Simulation summary

Q: What does HSE06+SOC give for Zn3In2S6 (space group P3m1)?
A: The S_a (undoped, 600 K) is -232 μV K⁻¹ and the S_a (undoped, 900 K) is -132 μV K⁻¹.